Calculated properties

Task: estimate the DFT (r2SCAN) result for Lu2PtS4 (space group #65).
Answer: energy of formation -1.66 eV/atom

Task: estimate the DFT (r2SCAN) result for UCrB4 (space group Pbam).
Answer: energy of formation -0.57 eV/atom

Task: estimate the r2SCAN+rVV10 result for CuSiB6S2 (space group C2/m).
Answer: energy of formation -0.18 eV/atom

Q: What does r2SCAN+U give for Li2MgCr2O5 (space group #5)?
A: The energy of formation is -2.53 eV/atom.

Q: What does DFT (r2SCAN) give for ReRu2B3 (space group #109)?
A: The energy of formation is -0.30 eV/atom.

Task: estimate the r2SCANh result for ThSn2O6 (space group P-31m).
Answer: energy of formation -2.58 eV/atom

Q: What does DFT (r2SCAN) give for U2WC3 (space group #194)?
A: The energy of formation is -0.23 eV/atom.

Task: estimate the DFT (PBE) result for KCrF3 (space group #152).
Answer: energy of formation -2.48 eV/atom

Q: What does DFT (r2SCAN) give for Co2IO6 (space group P-31c)?
A: The energy of formation is -0.80 eV/atom.

Q: What does DFT (r2SCAN) give for Sc3Mn3SiP2 (space group #189)?
A: The energy of formation is -0.99 eV/atom.

Task: estimate the DFT (PBE) result for GdPdN (space group #129).
Answer: energy of formation -0.94 eV/atom

Task: estimate the DFT (r2SCAN) result for Pd2VSn (space group #139).
Answer: energy of formation -0.39 eV/atom

Task: estimate the DFT (PBE) result for LaPdCd2 (space group #63).
Answer: energy of formation -0.59 eV/atom

Q: What does DFT (r2SCAN) give for V2Re (space group #164)?
A: The energy of formation is -0.37 eV/atom.

Task: estimate the DFT (PBE) result for NbVF6 (space group #163).
Answer: energy of formation -2.80 eV/atom

Task: estimate the DFT (r2SCAN) result for NaAuF4 (space group Pcca).
Answer: energy of formation -1.85 eV/atom

Q: What does DFT (r2SCAN) give for ScCoAl2 (space group #63)?
A: The energy of formation is -0.51 eV/atom.

Q: What does DFT (r2SCAN) give for LiLuPb (space group #216)?
A: The energy of formation is -0.33 eV/atom.

Q: What does HSEsol give for Ba3GeCl2 (space group #71) (spin-unpolarized)?
A: The energy of formation is -1.68 eV/atom.

Task: estimate the DFT (r2SCAN) result for Sc2MnCo5B2 (space group #127).
Answer: energy of formation -0.41 eV/atom

Task: estimate the DFT (r2SCAN) result for Sr2MnGaO5 (space group #36).
Answer: energy of formation -2.57 eV/atom

Q: What does DFT (r2SCAN) give for BiO2 (space group #136)?
A: The energy of formation is -1.00 eV/atom.

Q: What does DFT (r2SCAN) give for Cr5Ga2Si (space group #140)?
A: The energy of formation is -0.09 eV/atom.

Q: What does hybrid DFT (HSE06) give for LiTlSO4 (space group #173)?
A: The energy of formation is -1.65 eV/atom.

Task: estimate the DFT (PBE) result for Rb3Cu8S6 (space group #12).
Answer: energy of formation -0.49 eV/atom

Task: estimate the r2SCAN+rVV10 result for Rb2Pt3O8 (space group #12).
Answer: energy of formation -0.92 eV/atom

Q: What does DFT (PBE) give for Cs3Ag2Au (space group Immm)?
A: The energy of formation is -0.04 eV/atom.

Task: estimate the DFT (PBEsol) result for Lu3CuSiS7 (space group #173).
Answer: energy of formation -1.51 eV/atom

Q: What does DFT (r2SCAN) give for RbAuSe3 (space group #15)?
A: The energy of formation is -0.55 eV/atom.

Q: What does DFT (r2SCAN) give for CsAgI3 (space group I4/mmm)?
A: The energy of formation is -0.86 eV/atom.

Q: What does DFT (PBE) give for Sr2ZnWO6 (space group P21/c)?
A: The energy of formation is -2.45 eV/atom.

Q: What does DFT (PBE) give for NbIrGa (space group #216)?
A: The energy of formation is -0.41 eV/atom.